Computed values

cubic lithium chloride (100)/cubic strontium titanate (100) by r2SCAN+rVV10 with HSE06 band edges → valence band offset ΔEv (positive if lower in the substrate) -0.817 eV, conduction band offset ΔEc (positive if lower in the substrate) 3.74 eV
rhombohedral germanium telluride (11-20) deposited on rhombohedral molybdenum disulfide (0001) by r2SCAN+rVV10 → interfacial work of separation 0.301 J m⁻², minimum distance across the interface d_min 3.41 Å, potential step due to the interface dipole -0.342 eV
orthorhombic hafnium monosilicide (001) deposited on tetragonal NbIr(100) by r2SCAN+rVV10 → interfacial work of separation 4.22 J m⁻², minimum distance across the interface d_min 2.27 Å, contact potential Vc -0.701 eV
1L-copper tungsten sulfide/1L-tungsten diselenide by r2SCAN+rVV10 with HSE06 band edges (remark: this method failed a lab check: barrier for holes) → valence band offset ΔEv (positive if lower in the top layer) 1.08 eV